Calculated properties

AsTaO4 in No. 36
functional: PBEsol
E_f: -2.15 eV atom⁻¹

Y2PbSi in Amm2, on the lattice of Y2SiGe
functional: LDA (VWN)
DOS within ~0.2 eV of E_F: 0.470 states/eV per atom
average band velocity magnitude at E_F: 4.710 10⁵ m/s

Y3Fe2B2N3 in No. 139, NM calculation
functional: PBEsol
lattice constant a: 3.407 Å
c lattice constant: 20.18 Å
mass density: 6.267 g/cm³
mean NN distance: 1.974 Å

In3GaAs3Bi in P4/mmm
functional: LDA
E_f: 0.04 eV atom⁻¹